PBEsol run on Co (Fm-3m), kink in the B step (close-packed, with a triangular microfacet) on the (111) surface, unreconstructed, from the vicinal (13 15 7) surface with kinks 8.6 Å apart and terraces 7.1 Å wide, mean over the Co atoms with 11 neighbours within 2.94 Å finished: outward displacement from the bulk position normal to the vicinal surface = 0.04 Å, average change from bulk in the lengths of bonds to neighboring atoms = -0.3 %, occupied d-band center relative to the Fermi level = -2.23 eV, atomic moment μ_at = 1.62 μB
HSE06 on r2SCAN geometries run on amorphous In-Ga-Zn-O (In:Ga:Zn = 3:2:1), O atom (bonded to 3 Ga at 1.87 to 1.93 Å), pristine, quenched model 6 (remark: such values missed their lab check; a learned potential made the glass) finished: ¹⁷O quadrupolar coupling constant C_Q = 5.81 MHz
r2SCAN run on amorphous Ga-Zn oxide (Ga:Zn = 2:1), Zn atom (bonded to 5 O; to 4 O without the defect; 3.95 Å from the defect) at an O vacancy (charge 0; the missing O was bonded to 2 Ga and 2 Zn; nearest metals Ga at 1.6 Å, Ga at 1.8 Å, Zn at 2.5 Å, Zn at 2.6 Å and Zn at 2.8 Å) (remark: not checked against measurements; a learned potential made the glass; with the core hole its sign may differ) finished: initial-state Zn 1s core-level binding energy shift relative to the Zn average in the defect-free film = -0.88 eV, Zn 1s binding energy shift in the initial-state approximation, relative to the same atom without the defect = -0.41 eV
r2SCAN+rVV10 run on hydrogen-terminated silicon (110) with one Si-H bond per top-layer atom, etch step F2(g) → F (on a further H) + F (on the site's own Si), with the surface's Si-Si (the named bond) and Si-H parted, which frees HF, with the surface's Si-Si formed (the first reaction of F2 near the Si-Si back bond of (*Si)(*SiH)2SiF), in-plane cell area of 1.25 nm² (remark: this method missed its lab check on barriers; another bond may react more easily; no saddle was found) finished: E_act (measured from the beginning of the reaction pathway) = 0.00 eV